| crystal | space group | case | method | remark | result |
|---|---|---|---|---|---|
| BaAuZn2Ge | I4mm | Cd substituting for Au, 1 in 5 | r²SCAN | - | D(E) averaged from about 0.4 eV below to about 0.4 eV above E_F 0.356 states/eV per atom |
| Mg4NiCu2 | R-3m | neutral Mg-on-Ni antisite, 28-atom cell, from the pure elements | OFR2 | doubtful: it includes the strain energy of another functional's geometry | ΔE_f 0.5 eV |
| SnPt₂S₄Se₂ | P3m1 | - | rVV10 | - | calculated largest spacing between adjacent energy levels near the Fermi level 0.235 eV; calculated E_LUMO − E_HOMO 0.235 eV |
| GaO | Imm2 | (110) surface, 5.8 Å film | HSE06 | - | calculated band gap 0.0 eV |
| Ta₂W₂S₇Te | P3m1 | vanadium on the W site (next to 3 S and 3 Te), site fraction 1/8 | r2SCAN+D3(BJ) | - | lattice constant a 3.293 Å; unit-cell edge length c 24.96 Å; mean dopant–neighbour distance over the 6 closest atoms 2.509 Å; change in cell volume per atom 0.006 % |
| Ta₃Pd₂ | I4/mmm | Au on the Pd site (Au_Pd), 25% Au doping | LDA+SOC | - | D(E) averaged from about 0.4 eV below to about 0.4 eV above E_F 0.734 states/eV per atom |
| Sn₃Br₂I₄ | P3̄m1 | Ag on the Sn site (Ag_Sn) (next to 3 Br and 3 I), site fraction 1/12 | TM | doubtful: it includes the strain energy of another functional's geometry | substitutional energy 1.6 eV |
| Ba₂Ag₄Sn₂SeS₅Te₂ | P1 | - | PBEsol | - | average distance between S and its 2 nearest neighbours 2.450 Å |
| Cu₂ZnGeTe₄ | I4̄2m | vanadium on the Ge site, site fraction 1/5 | r²SCAN | - | lattice constant a 6.021 Å; unit-cell edge length c 11.98 Å; change in cell volume per atom -0.332 % |
| Rb₂ZrBr₆ | Fm3̄m | (111) facet, 6.1 Å thick film | HSE06 | - | calculated minimum direct band gap 4.134 eV |
| Ag₂TeS₂Se | Cmc2₁ | P on the Se site (P_Se), site fraction 1/4 | r²SCAN | - | lattice constant a 11.23 Å; b lattice parameter 8.538 Å; unit-cell edge length c 6.573 Å; mean dopant–neighbour distance over the 3 closest atoms 2.425 Å; change in cell volume per atom -2.509 % |
| Li₂Ti₆O₁₃ | C2/m | Ta on the Ti site (Ta_Ti) (site 2 of 3), site fraction 1/12 | r²SCAN | - | lattice constant a 15.40 Å; b lattice parameter 3.755 Å; unit-cell edge length c 9.215 Å; mean dopant–neighbour distance over the 6 closest atoms 2.004 Å; change in cell volume per atom 1.162 % |
| Ca4LuB3O10 | Cm | Ge substituting for B (site 2 of 2), 1 in 6 | r²SCAN | - | substitutional energy 5.0 eV |
| BaSi₂ | P6/mmm | - | HSE06 | - | D(E) averaged from about 0.2 eV below to about 0.2 eV above E_F 0.518 states/eV per atom; average Fermi velocity 6.454 10⁵ m/s |
| RaSr₃S₄ | Cmmm | - | LDA+SOC | - | compression modulus 55 GPa |
| In₄Ga₂ScAlO₁₂ | P1 | - | HSE06 | doubtful: it includes the strain energy of another functional's geometry | formation energy referenced to the P1 phases of In₂GaAlO₆ and In₂GaScO₆ 1.570 meV/atom |
| RbKCdSn | Amm2 | - | r²SCAN | - | lattice constant a 6.578 Å; b lattice parameter 11.19 Å; unit-cell edge length c 8.684 Å; ρ 3.696 g/cm³; mean nearest-neighbour (NN) spacing 3.298 Å; average distance between Sn and its 2 nearest neighbours 2.781 Å |
| Ba2PtSi | R3m | neutral Pt-on-Si antisite, 28-atom cell | r2SCAN+SOC | - | D(E) averaged from about 0.4 eV below to about 0.4 eV above E_F 0.763 states/eV per atom |
| TeSe₂ | R3̄m | two-dimensional crystal, number of layers: 3 | optPBE-vdW | - | calculated minimum direct band gap 0.563 eV |
| MoTe₂ | P6̄m2 | - | r2SCAN+rVV10 | - | orientationally averaged effective hole mass (harmonic average) 0.854 m_0 |
| LaH2Cl | - | neutral H vacancy (6-fold site) in a sheet, 72-atom cell | r²SCAN | - | z_max − z_min of the atomic positions 7.117 Å; mean radial displacement of the defect's first coordination shell (positive outward) -0.023 Å; maximum displacement of a host atom from its unrelaxed position 0.060 Å |
| RuSe2 | Pa-3 | neutral Se vacancy, 24-atom cell, Se-rich | r²SCAN | - | ΔE_f 3.7 eV |
| Tl2ZnSiTe4 | I-42m | - | HSE06 | - | calculated minimum direct band gap 1.023 eV |
| AuAg₂ | Immm | Cu on the Au site (Cu_Au), site fraction 1/9 | r²SCAN | - | lattice constant a 2.865 Å; b lattice parameter 4.158 Å; unit-cell edge length c 8.630 Å; mean dopant–neighbour distance over the 12 closest atoms 2.854 Å; change in cell volume per atom -1.105 % |